Simulation summary

crystal  space group  system  theory  result
hexagonal Co6BGe2  P-62m  -  SevenNet-0 (machine-learned potential)  arithmetic mean of the Voigt and Reuss shear moduli 67.31 GPa; isotropic Young's modulus in the Voigt–Reuss–Hill (VRH) scheme 184.1 GPa; C11 326.0 GPa; C12 196.8 GPa; C13 198.5 GPa; C33 259.8 GPa
MgZn3S4  P-43m  As substituting for S, 1 in 16  SevenNet-0 (machine-learned potential)  ΔE_sub 2.16 eV
tetragonal TiNi9Sb2  P4/mmm  neutral Ni-site vacancy (V_Ni) (site 2 of 4), supercell of 48 atoms  r²SCAN  mean outward displacement of first-shell atoms from the defect site -0.014 Å; greatest distance moved by any host atom 0.074 Å
Ta2Ti6Si5Ge3  Pm  Mo substituting for Ta (next to 3 Ge, 5 Si, 2 Ta and 2 Ti), 1 in 4  HSE06  density of states N(E) averaged over approximately E_F ± 0.4 eV 0.409 states/eV per atom